## β-silicon carbide, carbon self-interstitial (C_i), charge-state-specific ground-state geometry
r2SCAN results
remark: the spin is unsure; not checked against measurements
relaxation volume in charge state 0: 13.2 Å3
min. slope of formation energy vs. (001) biaxial tensile strain across orientational variants of the defect, charge 0: -332 meV/%
largest (most positive or least negative) strain derivative of the formation energy among defect orientations, (001) biaxial tension, q = 0: -96 meV/%
rate of change of the formation energy with uniaxial-stress tensile strain along [110], q = 0, lowest value over orientations: -176 meV/%
dE_f/dε for uniaxial stress ∥ [110] (ε > 0 in tension, q = 0, max. over orientations): -51 meV/%